Compound & Symmetry & Theory & Remark & Result \\
\hline
calcium gallium silicide (CaGaSi) & Imma & DFT (r2SCAN) & - & volume 19 Å³/atom \\
Al3BP4 & R3m & DFT (PBEsol) & without LO-TO splitting & highest zone-center phonon frequency 704 cm-1 \\
Ba2YAgO4 & P4/mmm & DFT (r2SCAN) & without LO-TO splitting & highest zone-center phonon frequency 633 cm-1 \\
cesium gallium fluoride (Cs2GaF5) & P4/mmm & DFT (r2SCAN) & - & hole mass (harmonic mean over directions) 4.853 m_e \\